Formula & Symmetry & System & Functional & Remark & Result \\
\hline
NaGeSiN3 & Cm & - & PBE & - & cell parameter a 5.693 Å; cell length b 9.741 Å; lattice parameter c 5.052 Å; D_calc 3.929 g/cm3; average nearest-neighbor distance 1.866 Å; angle between the a and c axes of the conventional cell 90.18 deg \\
(010)-oriented Na2Te surface & Pnma & 9.6 Å film & PBE & - & ionization potential 4.21 eV \\
PtHfS4 & C2/m & neutral missing Hf atom, 36-atom cell, from the pure elements & MACE-MPA-0+D3(BJ) (machine-learned potential) & - & energy of formation 5.96 eV \\
ordered In1.5Al0.5S3 & R3 & substitutional Hg impurity at the In site (site 1 of 3), 1 in 9 & PBEsol & doubtful: the moment doesn't fit the electron count, so bands are partly filled on this k-mesh & total spin moment ms of the cell 0.750 μ_B; highest spin magnetic moment among all atomic sites 0.102 μ_B \\
(110)-oriented ordered Sc0.5In0.5N surface & P4/mmm & 11.5 Å film & r²SCAN+D3(BJ)-ATM & - & conduction band minimum below the vacuum level 3.45 eV \\
ScSbSe2Te & R3m & sheet, 1 layer & PBE+D3(BJ) & - & formation energy -0.82 eV/atom \\
InScSi2O7 & C2 & neutral missing O atom (site 4 of 4), 33-atom cell, from the pure elements & MS2 & doubtful: it includes the strain energy of another functional's geometry & energy of formation 5.52 eV \\
(100)-oriented Ca5Sr surface & C2/m & 6.5 Å film & r2SCAN & - & work function Φ 2.87 eV \\
RuO2 & P42/mnm & neutral missing O atom, 24-atom cell & PBEsol & - & average outward displacement of the defect's nearest neighbors -0.011 Å; maximum host-atom displacement 0.038 Å \\
SnPbSe2Te & R3m & two-dimensional structure, 2 layers & rVV10 & - & average nearest-neighbor distance 2.896 Å; thickness t measured between outermost atomic centres 17.62 Å; average interlayer distance d 10.02 Å \\
(11-20)-oriented Y4LaN5 surface & R-3m & 7.0 Å film & PET-OMAD-S (machine-learned potential) & - & E_surf 1.81 J/m2 \\
YLaO2H2 & P4/nmm & - & MACE-MPA-0 (machine-learned potential) & - & formation energy -2.36 eV/atom \\
WSnTe4 & P-6m2 & substitutional Bi impurity at the Sn site, 1 in 4 & rev-vdW-DF2 & - & cell parameter a 3.583 Å; lattice parameter c 15.09 Å; average distance from the dopant site to its 6 nearest neighbors 3.167 Å; change in cell volume per atom 0.159 % \\
Pt2CoFe9 & P2/m & - & MACE-MPA-0 (machine-learned potential) & - & incompressibility 207 GPa \\
2H-WTe2 & P63/mmc & two-dimensional structure, 1 layer & r2SCAN & doubtful: it includes the strain energy of another functional's geometry & formation energy -0.09 eV/atom \\
Pb2SnSSe2 & P3m1 & (11-20) surface, 4.3 Å film & PBE & - & average nearest-neighbor distance 2.745 Å; slab thickness between the outermost nuclei 2.072 Å; minimum distance between any two atoms 2.618 Å \\